rhombohedral AlGaAsSb in R3m, neutral interstitial Sb, 32-atom cell by r2SCAN+D3(BJ) → calculated gap between the highest occupied and lowest unoccupied levels 0.000 eV
orthorhombic Al3As2Sb in Pmn2_1, substitutional Zn on the Al site (next to 4 As), 2.78% Zn by HSE → calculated gap between the highest occupied and lowest unoccupied levels 0.000 eV
Ga3Al5N7P in P3m1, Er substituting for Al (site 2 of 5), 1 in 15 by HSE → calculated gap between the highest occupied and lowest unoccupied levels 0.000 eV
triclinic silver mercury tin selenide Ag4Hg3Sn2Se9 in P1, substitutional Ga on the Hg site (site 2 of 3), 1 in 6 by HSE → calculated gap between the highest occupied and lowest unoccupied levels 0.000 eV
Hf3Ti2Se10 in P-3m1, neutral Se vacancy (site 1 of 5), 45-atom cell by r2SCAN+D3(BJ) → calculated gap between the highest occupied and lowest unoccupied levels 0.000 eV
monoclinic titanium aluminum bromide TiAl2Br8 in C2/c, substitutional Si on the Al site, 1 in 8 by HISS → calculated gap between the highest occupied and lowest unoccupied levels 2.347 eV, net spin magnetisation per cell 7 μ_B, largest local magnetic moment (spin contribution) 1.735 μ_B
trigonal HgCdSSe in P3m1, substitutional I on the S site (next to 4 Cd), 1 in 9 by HSE → calculated gap between the highest occupied and lowest unoccupied levels 0.000 eV
triclinic scandium gold oxide ScAu3O6 in P-1, substitutional Pt on the Au site (site 1 of 3), 1 in 9 by HSE → calculated gap between the highest occupied and lowest unoccupied levels 1.501 eV, net spin magnetisation per cell 1 μ_B, largest local magnetic moment (spin contribution) 0.540 μ_B
InGa3P2Sb2 in R3m, neutral Sb vacancy (next to 1 Ga and 3 In), 32-atom cell by M06-2X → calculated gap between the highest occupied and lowest unoccupied levels 0.000 eV
tetragonal tin silicide Sn2Si3 in I-4m2, neutral Sn-on-Si antisite defect (site 2 of 3), 30-atom cell by r2SCAN+SOC → calculated gap between the highest occupied and lowest unoccupied levels 0.144 eV
trigonal InSiTe3 in P-31m, substitutional W on the In site, 1 in 6 by PBEsol+SOC → calculated gap between the highest occupied and lowest unoccupied levels 0.055 eV
orthorhombic yttrium molybdenum nitride YMoN3 in Ama2, neutral Mo monovacancy, 30-atom cell by GW (G0W0@r2SCAN) → calculated gap between the highest occupied and lowest unoccupied levels 1.148 eV
Cd2STe in P3m1, N substituting for S (site 2 of 3), 1 in 9 by GGA-PBEsol → calculated gap between the highest occupied and lowest unoccupied levels 0.000 eV
K4BaU3O12 in Im-3m, Pu substituting for U, 1 in 6 by PBEsol+U+D3(BJ) → calculated gap between the highest occupied and lowest unoccupied levels 1.682 eV
stannite CZGSe, substitutional Mg on the Zn site, 1 in 4 by r2SCAN0 → calculated gap between the highest occupied and lowest unoccupied levels 1.730 eV
triclinic lithium molybdenum oxide Li4MoO5 in P-1, substitutional H on the O site (site 2 of 5), 1 in 20 by DD-PBE0 → calculated gap between the highest occupied and lowest unoccupied levels 2.811 eV, net spin magnetisation per cell 1 μ_B
monoclinic CaWO4 (calcium tungsten oxide) in C2/c, substitutional Co on the W site, 1 in 4 by r2SCAN+rVV10 → calculated gap between the highest occupied and lowest unoccupied levels 0.603 eV
SnZrS2Te2, 2D form by SOGGA → calculated gap between the highest occupied and lowest unoccupied levels 0.000 eV
wurtzite-stannite Cu2MgSiSe4, substitutional Pd on the Cu site, 1 in 8 by HSE → calculated gap between the highest occupied and lowest unoccupied levels 1.175 eV, net spin magnetisation per cell 1 μ_B, largest local magnetic moment (spin contribution) 0.556 μ_B
orthorhombic calcium platinum arsenide CaPtAs in Pmc2_1 by GGA-PBEsol → calculated gap between the highest occupied and lowest unoccupied levels 0.000 eV
InGa3P3As in Pm, neutral P-on-In antisite, 32-atom cell by HSE → calculated gap between the highest occupied and lowest unoccupied levels 0.855 eV
SrAl2S4 in Cccm, Ge substituting for Al, 1 in 12 by CAM-B3LYP → calculated gap between the highest occupied and lowest unoccupied levels 3.599 eV, net spin magnetisation per cell 1 μ_B, largest local magnetic moment (spin contribution) 0.197 μ_B
B1 magnesium selenide, substitutional P on the Mg site, 1 in 16 by evGW@r2SCAN → calculated gap between the highest occupied and lowest unoccupied levels 1.490 eV
tetragonal AlIn2As2Sb in I-4m2, substitutional S on the As site, 1 in 10 by SG4 → calculated gap between the highest occupied and lowest unoccupied levels 0.000 eV